First-principles data

| compound | space group | theory | remark | result |
|---|---|---|---|---|
| rhombohedral Nb3Sn2C2 | No. 166 | DFT (r2SCAN) | - | ΔH_f -0.4 eV/atom |
| tetragonal CuZn2AlS4 | No. 121 | hybrid DFT (HSE06) | - | magnetic moment per atom 0.0 Bohr magnetons per atom |
| cubic NaPd3 | No. 221 | DFT (r2SCAN) | - | theoretical density 9.09 g/cm³; atomisation energy per atom 3.36 eV/atom; DOS at E_F 0.969 per eV per atom |
| triclinic LiCu15InB15S32 (011) | No. 1 | DFT (r2SCAN) | - | specific surface energy 0.4 J m-2 |
| tetragonal Cd2V2O7 (101) | No. 109 | r2SCAN+U | may be polar | specific surface energy 0.9 J m-2 |
| tetragonal Zn4Se3Cl2 | No. 119 | r2SCAN+rVV10 | - | ΔH_f -1.0 eV/atom |
| cubic LiMg3Pd8Sn4 | No. 221 | DFT (r2SCAN) | - | bulk modulus B_0 123 GPa |
| rhombohedral Sc3Sn2N2 | No. 166 | DFT (r2SCAN) | - | ΔH_f -1.3 eV/atom |